Computed values

With r2SCAN+rVV10, we obtain for a Cl atom (in Cl4Ta; bonded to Ta; accepting an H bond from O) of the adsorbed product of the step O-H* + TaCl5 → O-TaCl4* + HCl on amorphous HfO2 surface with OH at an areal density of 6.7 nm⁻² (areal coverage of 0.84 per square nanometer) (remark: one small patch, and a learned potential made the glass; the product may have lower forms) a bond length Cl-Ta of 2.50 Å, a hydrogen-bond length from H to its acceptor (accepted from O) of 2.18 Å and a height above the adsorbate-free surface's top heavy atom of 0.5 Å.